First-principles data

| formula | symmetry | system | functional | remark | effective mass of electrons [mₑ] |
|---|---|---|---|---|---|
| tetragonal YTaO4 (yttrium orthotantalate) | #115 | at 6 GPa | PBEsol | doubtful | 0.64 |
| rhombohedral ScGa2AlO6 | #146 | +3.6% shear strain between [11-20] and [1-100] | revPBE | - | 0.37 |
| orthorhombic In2AlP2Sb | #44 | -1% uniaxial strain along [001] | PBEsol | - | 0.06 |
| Cd6SeTe5 | P3m1 | - | mBJ | - | 0.17 |
| moschelite (mercury(I) iodide) | - | at 2 GPa | rev-vdW-DF2 | - | 0.15 |
| ordered InTe0.25Se0.625S0.125 | - | sheet, +1.5% uniaxial strain in its plane, at right angles to a shortest lattice vector | PBEsol | - | 0.17 |
| tetragonal NaLiTe | #129 | - | r2SCAN | - | 0.46 |
| monoclinic ordered In0.2Al0.8P0.5Sb0.5 | #8 | +3% uniaxial strain along [010] | PBE | - | 0.19 |